First-principles data

Within rVV10, GeSi2C2Sn (P3m1) is found to have an E_form of 0.1 eV atom⁻¹.